PbDyAgCl$_{6}$ (P$\bar{3}$1c); r2SCAN+rVV10; electron effective mass in the ab plane: 1.1 mₑ; electron effective mass along c: 0.74 mₑ
type-V clathrate Si (P6$_{3}$/mmc); r²SCAN; energy spacing of the two uppermost valence bands: 0.00 eV
TlLa$_{5}$Te$_{4}$ (I4/m); r2SCAN+rVV10; plasma energy: 2.88 eV; square root of the mean-square Fermi velocity: 4.91 ×10⁵ m/s; figure of merit ρ$_{0λ}$: 30.0 ×10⁻¹⁶ Ω m²; min. plasma freq.: 2.70 eV; maximum plasma frequency: 3.22 eV; ρλ product along the best axis: 24.5 ×10⁻¹⁶ Ω m²
Ca$_{2}$MgAu$_{4}$Si$_{3}$ (P$\bar{4}$m2); r²SCAN; orbital-resolved DOS at E$_{F}$ for Ca 3d (eV⁻¹ per Ca atom): 0.44; orbital-resolved DOS at E$_{F}$ for Au 5d (eV⁻¹ per Au atom): 0.11; orbital-resolved DOS at E$_{F}$ for Si 3p (eV⁻¹ per Si atom): 0.48
Mn2Ni3Rh3 (Pmmm); r²SCAN; C11: 279 GPa; C12: 149 GPa; C13: 163 GPa; C22: 287 GPa; C23: 159 GPa; C33: 254 GPa
BaCePt2As2 (P-3m1); r²SCAN; density of states at the Fermi energy: 0.82 per eV per atom
LaPt$_{2}$GaAl (I$\bar{4}$m2); r²SCAN; reflectivity at 450 nm: 38 %; reflectivity at 550 nm: 54 %; reflectivity at 633 nm: 66 %; reflectivity at 650 nm: 68 %
MgSc3Zr2N6 (C2/m); r²SCAN; modulus of rigidity (G): 165 GPa; Young modulus: 396 GPa; ν: 0.20; density: 5.13 g/cm^3; inverse volume compressibility: 219 GPa; universal elastic anisotropy index: 0.02